Task: estimate the DFT (r2SCAN) result for an O atom (bonded to 3 In; 3.82 Å from the defect) at an O vacancy holding one H (charge -1; as H on metal; the missing O was bonded to 2 In and 2 Zn; nearest metals In at 1.3 Å, In at 1.7 Å, In at 2.8 Å, Zn at 3.8 Å and Ga at 3.8 Å) in amorphous oxide with a metal composition of In:Ga:Zn = 3:1:2 (remark: not checked against measurements; a learned potential made the glass; metals trap two of the electrons, and in HSE06 such forms are almost never as stable as charge +1; without the cell's charged background, about 0.2 eV higher per unit of positive charge; with the core hole its sign may differ).
Answer: O 1s XPS binding energy shift (initial-state approximation) referenced to the mean of all O sites in the defect-free film -0.17 eV and initial-state O 1s core-level binding energy shift relative to the same atom in the defect-free structure 0.08 eV

Q: What does detailed balance with unit sticking on rev-vdW-DF2 give for CH₂NH on Si-terminated Mo₃Si(110) (remark: this method missed its lab check on binding energies)?
A: The log10 of the desorption rate constant in s⁻¹ at 200 °C is 0.6, the log10 of the desorption rate constant in s⁻¹ at 300 °C is 3.6 and the log10 of the desorption rate constant in s⁻¹ at 400 °C is 5.7.

Task: estimate the PBEsol on r2SCAN+rVV10 geometries result for a metal–ferroelectric–metal stack (P4mm KNbO₃ (001) film, TiC (001) electrodes, short-circuited) (17 cation planes thick, ending in NbO2, rock-salt TiC strained to fit the film, abrupt single-domain model) (remark: the same calculation in HSE06 missed its lab check; the electrode is strained by up to 8.1%; sensitive to the k-mesh; carriers spilled into the film in r2SCAN+rVV10, so barriers and fields reflect a pinned band edge, not the interface).
Answer: electron barrier height for polarization directed away from the interface -0.15 eV, electron SBH at the interface on the head side of the polarization vector -0.46 eV, depth of the valence-band maximum below the electrode Fermi level (P away from the interface) 1.70 eV and hole SBH at the interface on the head side of the polarization vector 2.00 eV

Q: What does r2SCAN+rVV10 on rescaled rev-vdW-DF2 geometries give for a single substitutional Co impurity in the surface plane of Ir(100) (remark: the same calculation in rev-vdW-DF2 missed its lab check on pure metals; the real surface reconstructs, unlike this one)?
A: The substitution energy relative to bulk Ir and ferromagnetic bulk Co is -0.06 eV and the segregation energy relative to the equivalent site 3.8 Å below the surface (negative if this site is favored) is -0.23 eV.

Task: estimate the ωB97M-V//ωB97X-D3(BJ) result for the reactant complex of the gas-phase reaction CoCp(CO) + Si(NH2)(OSiH3)3 → CoH(NHSi(OSiH3)3)Cp(CO) (triplet; second reactant: a molecular model of an amino group on oxide; surface modeled: silicon oxynitride) (remark: not checked against measurements).
Answer: 298 K enthalpy referenced to the isolated reactants -57.2 kJ mol⁻¹

Task: estimate the PBE0-D4//rev-vdW-DF2 result for solid Ta(iPr-famd)(NMe2)3(N3) (crystal of discrete molecules, P212121, 4 f.u. per primitive cell) (remark: the same calculation in rev-vdW-DF2 missed its lab check on differences between like compounds).
Answer: sublimation energy excluding zero-point and thermal contributions 105.8 kJ mol⁻¹, subl. enthalpy (298 K, ΔE_static − 2RT approximation) 100.8 kJ mol⁻¹ and D4 contribution to ΔE_sub (static) 112.2 kJ mol⁻¹

Q: What does HSE06//r2SCAN+rVV10 give for initially adsorbate-free anatase TiO₂(101) with 0.9 × 10¹⁴ O atoms/cm² replaced, 2 Br for each O (1.16 nm² supercell)?
A: The highest occupied state of the slab relative to the vacuum level is -7.78 eV and the conduction band minimum of the slab relative to vacuum is -5.09 eV.

Q: What does B2GP-PLYP-D3(BJ)//ωB97X-D3(BJ) give for the unimolecular gas-phase decomposition of W(PF₃)₃ to W(PF₃)₂ + PF₃ (remark: not checked against measurements)?
A: The ΔE_diss(0 K) is 3.19 eV.

Q: What does rev-vdW-DF2 give for an adlayer of Cp on W(110) (1.78 nm² cell) (remark: not checked against measurements; a forced packing, past saturation)?
A: The ΔEf per adsorbate at 4.5 nm^-2 vs. CH₄(g) and H₂(g), mean is 4.49 eV.

Task: estimate the rev-vdW-DF2 result for the reaction Ru(MeCp)2* → Ru(MeCp)* + (MeCp)* on Ru(0001) (remark: this method puts whole depositions too far uphill).
Answer: reaction energy at infinite separation of the adsorbed species -2.25 eV

Q: What does optB88-vdW//rev-vdW-DF2 give for CH3N(CH3)CH2C(CH3)O adsorbed on Ni/Si-terminated NiSi(010) (axes b < a < c) (remark: the same calculation in rev-vdW-DF2 missed its lab check on binding energies)?
A: The harmonic-oscillator adsorption free energy at 10 Pa, 200 °C is -1.30 eV, the harmonic-oscillator adsorption free energy at 10 Pa, 300 °C is -0.96 eV and the harmonic-oscillator adsorption free energy at 10 Pa, 400 °C is -0.62 eV.

Q: What does DFT (r2SCAN) give for Au (Fm3̄m) (tensile loading in the [100] direction, uniaxial stress state) (remark: past the first instability in r2SCAN)?
A: The volume strain εV in tension at ε = 25% is 9.1 %, the volume strain εV in tension at ε = 27.5% is 10.6 %, the volume strain εV in tension at ε = 30% is 12.2 %, the volume strain εV in tension at ε = 32.5% is 13.8 %, the volume strain εV in tension at ε = 35% is 15.4 % and the volume strain εV in tension at ε = 37.5% is 17.1 %.

Q: What does r2SCAN+rVV10 give for butanal adsorbed on bare TiN(100) (molecular adsorption, coverage 0.86 nm⁻²)?
A: The net QTAIM charge of the adsorbate is -1.00 e and the change in surface work function due to the adsorbate is 0.42 eV.

Task: estimate the transition-state theory on r2SCAN+rVV10 result for the reaction SiH2Cl2(g) → SiHCl2* + H* (dissociative adsorption) at the two atoms of one dimer (bare Si and bare Si) on bare Si(001)-(2×1) surface, biaxial strain +3.0% (2.51 nm² supercell) (remark: this method missed its lab check on barriers).
Answer: log10[k(800 °C)/s⁻¹], starting from the adsorbed state 10.9 and log10[k(1000 °C)/s⁻¹], starting from the adsorbed state 11.0

Q: What does HSE06 on r2SCAN geometries give for a Zn atom (neighbours O at 1.95, 1.98, 2.01 and 2.34 Å; nearest metal Zn at 2.79 Å; 2.11 Å from the defect) at an O vacancy (charge +1; the missing O was bonded to 1 In and 3 Zn; nearest metals In at 1.9 Å, Zn at 2.0 Å, Zn at 2.1 Å, Zn at 2.3 Å and Zn at 3.4 Å) in a-In-Zn-O (cation ratio In:Zn = 1:3) (remark: a learned potential made the glass; it may ionize in a larger cell; this form is never the stable one in HSE06)?
A: The l = 0 component of the spin population in the atom's PAW augmentation sphere is 0.010 electrons, the p component of the local spin magnetization in the PAW sphere is 0.009 electrons and the d component of the site-projected spin magnetisation (PAW sphere) is 0.003 electrons.

Task: estimate the HSE06-D3//r2SCAN+rVV10 result for trimethylchlorosilane (TMCS) on a bare (110)-oriented InP substrate (molecular adsorption, coverage 0.68 nm⁻²) (remark: the same calculation in r2SCAN+rVV10 missed its lab check).
Answer: adsorption energy (negative if bound) -0.83 eV

Q: What does HISS give for an Ag interstitial defect (Agᵢ) in 4H-SiC (M_tot = 1 μ_B at q = 0, M_tot = 0 μ_B at q = -1, metastable state at q = -1) (remark: one charge is never the lowest (negative U); such values missed their lab check)?
A: The vertical transition energy for radiative electron capture, initial charge state 0 is 0.21 eV, the E_opt (vertical), electron photoionization to the conduction band from charge -1 is 1.28 eV, the vertical emission energy for radiative hole capture at charge state -1 is 2.41 eV and the Franck-Condon photoionization energy for hole release from charge 0 is 3.47 eV.

Q: What does LC-ωPBE-D3(BJ)/SMD//B3LYP-D4 give for Ge–Si bond cleavage in GeH(GeH₃)(SiH₃)-SiH₃ (a cluster model of SiGe) by OH⁻ in aqueous solution (direct mechanism with no adduct intermediate, 3 additional explicit waters, etchant concentration 1 mol/L) (remark: this method missed its lab check; ωB97M-V's barriers for Ge and SiGe are far above those from measured etch rates)?
A: The Gibbs free energy of activation ΔG‡ at 25 °C for the greatest climb from the reactants or any previously reached minimum is 143.0 kJ mol⁻¹ and the log10 of the Eyring rate constant per bond (s⁻¹) at 25 °C and 1 M etchant is -12.3.

Q: What does RPBE give for a 3-atom Rh cluster on Ta(110) (lowest form found, unreacted with the surface) (remark: the same calculation in r2SCAN+rVV10 missed its lab check)?
A: The binding energy per atom relative to isolated adatoms (positive = bound) is -0.09 eV, the E_(N−1) + E1 − EN (adsorbed clusters and isolated adatom) is -0.07 eV, the formation energy per metal atom (reference: bulk metal) is -1.08 eV and the per-atom atomization energy of the supported cluster, to free atoms and the bare surface is 6.06 eV.

Task: estimate the ωB97M-V//ωB97X-D3(BJ) result for the AlI₂ + I channel of gas-phase AlI₃ dissociation (remark: not checked against measurements).
Answer: ΔE_diss(0 K) 3.31 eV

Task: estimate the DD-r2SCAN result for a pair made of a N atom occupying an O lattice site and an O vacancy (N_O–V_O) in HfZrO₄ (Pc) (chemically ordered alloy, most stable configuration at every charge state) (remark: the supercell may bias an open shell's anisotropy; not checked against measurements).
Answer: formation energy sensitivity to equibiaxial tensile strain in the (001) plane for the defect with charge 0, ∂E_form/∂ε 37 meV/% and strain derivative of the defect formation energy under uniaxial tension along [100], charge state 0 17 meV/%

Q: What does DFT (r2SCAN) give for an O atom (bonded to 3 In and 1 Zn; 3.37 Å from the defect) at an O vacancy (charge 0; the missing O was bonded to 4 In; nearest metals In at 1.9 Å, In at 2.1 Å, In at 2.2 Å, In at 2.4 Å and Zn at 3.5 Å) in amorphous In-Zn oxide (In:Zn = 1:1) (remark: such values missed their lab check; a learned potential made the glass; it may ionize in a larger cell)?
A: The electric quadrupole coupling constant C_Q of the O-17 nucleus is -3.06 MHz and the asymmetry ηQ of the quadrupole coupling tensor is 0.85.

Task: estimate the PBE0-D3(BJ)//ωB97X-D3(BJ) result for the gas-phase electron-impact dissociative ionization e + TeO₃ → TeO₂⁺ + O + 2e (remark: not checked against measurements).
Answer: thermodynamic energy threshold E_thr at 0 K 12.42 eV

Q: What does r2SCAN + defect scattering theory give for Pt on Rh's site in RhSi (Pnma) (remark: not checked against measurements; only the initial slope, as a whole at.% may add far less; may not be converged with the cell's size)?
A: The isotropic average of the dilute-limit defect resistivity per at.% is 37.8 μΩ cm per at.%, the dilute-limit defect resistivity per at.% for current along a is 76.8 μΩ cm per at.%, the dρ_0,b/dc (c → 0) is 11.6 μΩ cm per at.% and the Δρ0,c per at.% in the dilute limit is 25.0 μΩ cm per at.%.

Task: estimate the optB88-vdW//rev-vdW-DF2 result for cyclo[CH(SiCl)CHCHCHCH] adsorbed on Si-terminated NbSi2(10-12) (remark: the same calculation in rev-vdW-DF2 missed its lab check).
Answer: reaction energy of formation from gaseous HCl, SiH₄, CH₄ and H₂ 3.82 eV

Q: What does PW6B95-D3(BJ)//ωB97X-D3(BJ) give for the gas-phase reaction Al(CH3CH(CH3)O)(CH3)2 + Si(OH)2(OSiH3)2 → Al(OSi(OH)(OSiH3)2)(CH3CH(CH3)O)(CH3) + CH4 (second reactant: a molecular model of a geminal silanol; surface modeled: silica) (remark: not checked against measurements; the new group bends back onto the metal, which a surface may not allow)?
A: The enthalpy of reaction at 298 K is -189.4 kJ mol⁻¹.

Q: What does HSE06 ΔSCF on r2SCAN+rVV10 geometries give for a surface Ga atom (bonded to 3 O, and to C of the adsorbate; 1.2 Å below the adsorbate-free surface's top heavy atom) beside reacted CF2 (split into CF (on Ga and O) and F (on Ga and Zn)) on bare amorphous InGaZnO4 (coverage 0.86 per nm²) (remark: its lab check passed, but had no case like this; one small patch, and a learned potential made the glass; its calibration, in a metal, may not carry over; other products may be lower)?
A: The Ga 2p3/2 BE (vs. E_vac of the adsorbate-free surface, one-point calibration to experiment) is 1124.22 eV.

Q: What does DFT (r2SCAN) give for wz-GaN with a cation-site B concentration of 16.7% (0 GPa, one Ga₄₀B₈N₄₈ quasirandom supercell, lowest of the unconstrained ferroelectric switching paths found, 48 formula units) (remark: not checked against measurements)?
A: The energy barrier for polarization reversal is 105.7 meV per formula unit.

Q: What does DFT (r2SCAN) give for Li₂IrIn (F4̄3m) (remark: not checked against measurements)?
A: The PDOS_Li-s(EF)/ΣPDOS(EF) is 7 %, the Li-p fraction of the projected DOS at the Fermi energy is 3 %, the PDOS_Ir-s(EF)/ΣPDOS(EF) is 7 %, the Ir-p fraction of the projected DOS at the Fermi energy is 2 %, the PDOS_Ir-d(EF)/ΣPDOS(EF) is 39 % and the PDOS_In-s(EF)/ΣPDOS(EF) is 5 %.

Q: What does rev-vdW-DF2 on r2SCAN+rVV10 geometries give for the reaction P-O + NH3 → P-NH2 + H-O of one molecule with one P-O bond in B- and P-doped silica glass with B:P:Si = 3:2:14 (simulated as Si₂₈B₆P₄O₇₅) (for cleavage of one typical P–O bond of length 1.58 Å, P center bound to 4 O, departing O bound to 1 B and 1 P, P–O–B angle 140°) (remark: not checked against measurements; the glass is a bond-switching model; other bonds change too)?
A: The energy of the unreacted molecule adjacent to the bond vs. the isolated molecule and guest-free glass is -0.67 eV.

Q: What does BEEF-vdW on rescaled rev-vdW-DF2 geometries give for subsurface interstitial O under the Si-terminated CoSi2(111) surface (2.0 O atoms/nm², most stable site 2.58 to 5.16 Å deep) (remark: the same calculation in rev-vdW-DF2 missed its lab check on pure metals; the thin clean slab is slightly more stable with its upper planes slid)?
A: The O absorption energy relative to H₂O(g) − H₂(g) (negative if exothermic) is 1.28 eV and the energy relative to adsorbed O is 1.36 eV.

Q: What does LC-ωPBE give for an N dangling bond (backed by two Ga and one Al) near the interface of SiO2 on the polar faces of Al0.25Ga0.75N (0.8 Å into the Al0.25Ga0.75N from interface 2, the N face, (000-1), of Al0.25Ga0.75N against SiO2, total charge 0, reaction: N• + H2 → N-H + H) (remark: one path at one site in one model; the start is hardly a minimum; the reactants have a lower arrangement; not checked against measurements)?
A: The IS energy referenced to the separated reactants, neutral dangling bond and gas-phase H₂ is 0.64 eV.